* unsupported ultrathin film of rutile-phase GeO<sub>2</sub> (P42/mnm) consisting of 6 cation planes parallel to (100), 2×2 in-plane cell, uptake of 3 H<sub>2</sub>O per face per 51 Å²: PBEsol on r²SCAN+rVV10 geometries (remark: not checked against measurements) energy relative to the bulk rutile (P42/mnm) phase and free H2O at 0 K -15.7 meV per cation